With PBE0-D3(BJ)/SMD//B3LYP-D4, we obtain for Si-C bond breaking in the Si(OH)3-CH2SiH3 model cluster for SiC or SiCO (etchant: H3PO4, solvent: water) (3 further explicit waters, etchant at 1 mol/L, dissociative path) (remark: this method missed its lab check) a ΔG of the reactant complex vs. separated reactants (25 °C) of 17.5 kJ/mol, a relative Gibbs free energy of Int1 (bond unbroken, 25 °C, separated reactants = 0) of 136.6 kJ/mol, a ΔG(INT2) vs. separated reactants (bond broken, site left vacant, 25 °C) of 116.9 kJ/mol, a Gibbs energy of the third intermediate relative to the separated reactants (with the bond broken and nothing in its place, 25 °C) of 116.3 kJ/mol, a ΔG‡ of TS4 measured from the separated reactants (Si–O bond-forming step, 25 °C) of 129.3 kJ/mol and a relative Gibbs energy of the post-reaction complex (25 °C, separated reactants as zero) of -59.8 kJ/mol.
With PBE0-D3(BJ)/SMD//B3LYP-D4, we obtain for the aqueous cleavage of the Si-N bond of Si(OH)3-NHSi(OH)3 (a cluster model of silicon nitride) by HF with H3O⁺ (3 further explicit waters, etchant at 1 mol/L, its parts already together, associative path) (remark: this method missed its lab check) a ΔG of the reactant complex vs. separated reactants (25 °C) of 16.2 kJ/mol, a relative Gibbs energy of the intermediate adduct (25 °C, separated reactants taken as zero) of -27.4 kJ/mol, a ΔG_TS2 relative to the free reactants (Si-N breaking, T = 25 °C) of -3.3 kJ/mol and a relative Gibbs energy of the post-reaction complex (25 °C, separated reactants as zero) of -73.8 kJ/mol.
With r²SCAN-D4/SMD//B3LYP-D4, we obtain for the aqueous cleavage of the Si-Si bond of Si(OH)-Si at a corner of a ten-atom cage cut from silicon and capped with H, as on a (111) face (a cluster model of silicon) by F⁻ (3 further explicit waters, etchant at 1 mol/L, associative path) (remark: this method missed its lab check) a ΔG of the reactant complex vs. separated reactants (25 °C) of 12.7 kJ/mol, a G_rel of the 1st TS (forming Si–F bond, 25 °C, zero at separated reactants) of 41.4 kJ/mol, a G(first intermediate, adduct) − G(separated reactants) at 25 °C of 33.2 kJ/mol, a G_rel of intermediate 2 after bond scission and attachment of a new group to the center (25 °C, reference: separated reactants) of 52.8 kJ/mol, a G_rel of the 3rd TS (H transfer, T = 25 °C, zero at separated reactants) of 55.2 kJ/mol and a relative Gibbs energy of the post-reaction complex (25 °C, separated reactants as zero) of -42.0 kJ/mol.
With DLPNO-CCSD(T)/CBS//B3LYP-D4 plus ωB97M-V/SMD solvation, we obtain for Si–Si bond breaking by F⁻ attack on Si(SiH3)2(OH)-SiH3 in water (cluster model for Si) (no further explicit waters, etchant at 1 mol/L, associative path) (remark: this method missed its lab check; with so few waters the separated reactants lie too high, so the etchant seems too reactive) a ΔG of the reactant complex vs. separated reactants (25 °C) of -38.4 kJ/mol, a G_rel of the 1st TS (forming Si–F bond, 25 °C, zero at separated reactants) of -11.1 kJ/mol, a G(first intermediate, adduct) − G(separated reactants) at 25 °C of -42.7 kJ/mol, a Gibbs free energy of TS2 (Si–Si bond cleavage) relative to the separated reactants at 25 °C of -16.0 kJ/mol, a G_rel of intermediate 2 after bond scission and attachment of a new group to the center (25 °C, reference: separated reactants) of -26.2 kJ/mol and a G_rel of the 3rd TS (H transfer, T = 25 °C, zero at separated reactants) of -23.4 kJ/mol.
Calculations on aqueous-phase silicon–nitrogen bond hydrolysis assisted by NH3 in silicon nitride modeled as the Si(NH2)3-NHSiH3 cluster (3 further explicit waters, etchant at 1 mol/L, associative path) with ωB97M-V/SMD//B3LYP-D4 (remark: this method missed its lab check) yield a ΔG of the reactant complex vs. separated reactants (25 °C) of 17.7 kJ/mol, a relative Gibbs energy of the intermediate adduct (25 °C, separated reactants taken as zero) of 69.5 kJ/mol, a ΔG(separated reactants → TS2) for Si–N bond cleavage with transfer of hydrogen at 25 °C of 69.9 kJ/mol and a relative Gibbs energy of the post-reaction complex (25 °C, separated reactants as zero) of -31.6 kJ/mol.
Calculations on aqueous-phase scission of the gallium–arsenic bond in Ga(OH)2(H2O)-AsH2 (a molecular model for GaAs) by the OH⁻ ion (4 further explicit waters, etchant at 1 mol/L, hydrolysis) with PBE0-D3(BJ)/SMD//B3LYP-D4 (remark: this method missed its lab check; includes the metal's uptake of water; the metal may hold too few waters) yield a ΔG of the reactant complex vs. separated reactants (25 °C) of -53.2 kJ/mol, a Gibbs energy of the intermediate relative to the separated reactants (with the bond broken and no new group other than water on the metal, 25 °C) of 16.8 kJ/mol, a relative free energy of the second transition structure (H transfer) at 25 °C, with the sum of the isolated reactants set to zero of 18.8 kJ/mol and a relative Gibbs energy of the post-reaction complex (25 °C, separated reactants as zero) of -37.9 kJ/mol.
With LC-ωPBE-D3(BJ)/SMD//B3LYP-D4, we obtain for the aqueous cleavage of the Si-O bond of Si(OSi(OH)3)2(OH)-OSi(OH)3 (a cluster model of SiO2) by OH⁻ (3 further explicit waters, etchant at 1 mol/L, associative path) (remark: this method missed its lab check) a ΔG of the reactant complex vs. separated reactants (25 °C) of -43.6 kJ/mol, a G(first intermediate, adduct) − G(separated reactants) at 25 °C of 23.0 kJ/mol, a free energy of intermediate 2 (an adduct) with respect to the isolated reactants at 25 °C of 2.9 kJ/mol, a free energy at 25 °C of the third activated complex (cleavage of the Si-O bond) with the separated reactants taken as zero of 25.4 kJ/mol and a relative Gibbs energy of the post-reaction complex (25 °C, separated reactants as zero) of -20.3 kJ/mol.
With ωB97M-V/C-PCM//B3LYP-D4, we obtain for Si–O bond scission in Si(OH)3-OSiF3, a molecular model of SiO2, via acidic hydrolysis with H3O⁺ in water (3 further explicit waters, etchant at 1 mol/L, associative path) (remark: this method missed its lab check; probably too high, as the hydronium must stay beside the bond) a ΔG of the reactant complex vs. separated reactants (25 °C) of 35.8 kJ/mol, a G_rel of the 1st TS (forming Si–O bond, 25 °C, zero at separated reactants) of 69.5 kJ/mol, a relative Gibbs energy of the intermediate adduct (25 °C, separated reactants taken as zero) of 71.3 kJ/mol, a ΔG(separated reactants → TS2) for Si–O bond cleavage with transfer of hydrogen at 25 °C of 84.3 kJ/mol and a relative Gibbs energy of the post-reaction complex (25 °C, separated reactants as zero) of 52.9 kJ/mol.
Calculations on the aqueous cleavage of the B-N bond of B(OH)2-NHB(NH2)2 (a cluster model of boron nitride) by HF (3 further explicit waters, etchant at 1 mol/L, associative path) with LC-ωPBE-D3(BJ)/SMD//B3LYP-D4 (remark: this method missed its lab check) yield a ΔG of the reactant complex vs. separated reactants (25 °C) of 8.1 kJ/mol, a G_rel of the 1st TS (forming B–F bond, 25 °C, zero at separated reactants) of 60.7 kJ/mol, a relative Gibbs energy of the intermediate adduct (25 °C, separated reactants taken as zero) of -11.2 kJ/mol, a ΔG_TS2 relative to the free reactants (B-N breaking, T = 25 °C) of 18.9 kJ/mol and a relative Gibbs energy of the post-reaction complex (25 °C, separated reactants as zero) of -16.6 kJ/mol.
Calculations on hydrolytic cleavage of the germanium–silicon bond of the SiGe model compound Ge(SiH3)(OH)2-SiH3 facilitated by aqueous H3PO4 (3 further explicit waters, etchant at 1 mol/L, direct path with no adduct) with ωB97M-V/C-PCM//B3LYP-D4 (remark: this method missed its lab check) yield a ΔG of the reactant complex vs. separated reactants (25 °C) of 2.7 kJ/mol, a free energy of activation for the first step (Ge–O bond formation with Ge–Si bond scission and H transfer) measured from the separated reactants at 25 °C of 193.2 kJ/mol, a G_rel of the intermediate after bond scission and attachment of a new group to the center (25 °C, reference: separated reactants) of 179.2 kJ/mol, a relative free energy of the second transition structure (H transfer) at 25 °C, with the sum of the isolated reactants set to zero of 186.3 kJ/mol and a relative Gibbs energy of the post-reaction complex (25 °C, separated reactants as zero) of 2.3 kJ/mol.
Calculations on aqueous-phase scission of the indium–oxygen bond in InF2(H2O)-OIn(OH)2(H2O) (a molecular model for In2O3) by the OH⁻ ion (3 further explicit waters, etchant at 1 mol/L, hydrolysis) with ωB97M-V/C-PCM//B3LYP-D4 (remark: this method missed its lab check; includes the metal's uptake of water; the metal may hold too few waters; forms with a further bridge, which can be much lower, were left out) yield a ΔG of the reactant complex vs. separated reactants (25 °C) of -142.3 kJ/mol, a Gibbs energy of activation Δ‡G from separated reactants (indium–oxygen bond cleavage, T = 25 °C) of -96.7 kJ/mol and a relative Gibbs energy of the post-reaction complex (25 °C, separated reactants as zero) of -97.8 kJ/mol.
With ωB97M-V/C-PCM//B3LYP-D4, we obtain for HF-induced Ge-Ge bond breaking in GeH(GeH3)F-GeH3 (a germanium cluster model) in water (3 further explicit waters, etchant at 1 mol/L, associative path) (remark: this method missed its lab check) a ΔG of the reactant complex vs. separated reactants (25 °C) of 39.2 kJ/mol, a G(first intermediate, adduct) − G(separated reactants) at 25 °C of 55.8 kJ/mol, a G_rel of intermediate 2 after bond scission and attachment of a new group to the center (25 °C, reference: separated reactants) of 165.9 kJ/mol and a relative Gibbs energy of the post-reaction complex (25 °C, separated reactants as zero) of 16.2 kJ/mol.